formula; case; method; remark; result
splitting of chemisorbed SiClI3 into adsorbed SiI3 and a chlorine adatom on Si-terminated NiSi2(111); -; harmonic transition-state theory on RPBE//rev-vdW-DF2; a lower path, on which other bonds change too, may exist; "log10 of the reverse reaction rate per site in s⁻¹ at unit coverages and 300 °C -2.5; log10 of the reactive sticking coefficient at 300 °C -13.6"
clean Si(100)-p(2×2) with buckled dimers; "N atom (in C3H10NSi; bonded to H and Si, and to Si of the surface) of reacted SiMe3(NHSiMe3) (split into C3H9Si (on Si) and C3H10NSi (on Si)), at a coverage of 0.85/nm²"; r2SCAN+rVV10; other products may be lower; "bonded N–H distance 1.02 Å; bonded N–Si distance 1.75 Å; adsorbate–surface N–Si bond length 1.73 Å; z − z(top heavy atom of the adsorbate-free surface) 1.3 Å"
bilayer of α-In2Se3 (fourfold side up) on α-In2Se3 (fourfold side down) midway between AbBcA BaCcB and AbBcA CbAaC stacking; P⊥ = 0.5 GPa, sites bottom → top, anions uppercase; rev-vdW-DF2; "not checked against measurements; a layer's own planes slip at some shifts, so it may keep its form only by symmetry; sensitive to the choice of valence shells"; "energy (enthalpy) relative to AbBcA BaCcB stacking 30.08 meV per unit cell; van der Waals gap (distance between facing atomic planes) 2.968 Å"
bare rutile TiO2(110); ordered monolayer of the thiol C18H38S (R-SH → RS* + H*, R = octadecyl, H* on a surface anion), 5.23 molecules/nm², 2 per cell; rev-vdW-DF2; "this kind of calculation missed its lab check; sensitive to the slab's thickness; such tilts were far too large; not every molecule is bonded to the surface; protons moved, so the layer isn't quite the equation's product"; mean tilt angle θ of the tails relative to the surface normal 26 deg
aqueous cleavage of the Ga-O bond of Ga(OH)2(H2O)-OGa(OH)2(H2O) (a cluster model of Ga2O3) by oxalic acid; microsolvated by 3 extra waters, 1 mol/L etchant, metal binds the entering ligand first; LC-ωPBE-D3(BJ)/SMD//B3LYP-D4; "this method missed its lab check; includes the metal's uptake of water; the metal may hold too few waters; forms with a further bridge, which can be much lower, were left out"; "Gibbs free energy of the reactant complex relative to the separated reactants at 25 °C -3.9 kJ mol⁻¹; activation free energy from the separated reactants to the first transition state (Ga–O bond formation) at 25 °C 12.7 kJ mol⁻¹; free energy of intermediate 1 (bond not yet cleaved, new ligand other than water bound to the metal) at 25 °C with respect to the separated reactants -17.6 kJ mol⁻¹; Gibbs free energy of the second intermediate (bond intact, new non-water ligand on the metal) relative to the separated reactants at 25 °C -71.8 kJ mol⁻¹; relative Gibbs energy of TS3 (Ga-O scission and H transfer, 25 °C, separated reactants = 0) -15.7 kJ mol⁻¹; ΔG of the product complex vs. separated reactants (25 °C) -49.2 kJ mol⁻¹"
gas-phase dissociation Rh(Me-amd)(CO)2⁻ → Rh(Me-amd)(CO)⁻ + CO; Me-amd: N,N'-dimethylacetamidinato; ωB97M-V//ωB97X-D3(BJ); not checked against measurements; 0 K dissociation energy 1.23 eV
nonpolar o-phase (Pbcn) ZrO2 (111) film with 2 layers of metal ions and vacuum on both sides; hkl relative to a 5.0 Å × 5.6 Å × 5.2 Å cell, unpassivated; r2SCAN+rVV10; not checked against measurements; bulk energy of the parent phase with respect to monoclinic P21/c bulk 142.5 meV per cation
regular Si-Si bond near the interface of SiO2 on Si(001) under 1.5% biaxial tension; 1.5 Å on the Si side of interface 1, site with 1 O and 3 Si bonded neighbours; DFT-r2SCAN; "one site in one model; shallow levels aren't counted"; charge state of lowest formation energy over the whole Si band gap 0.00 e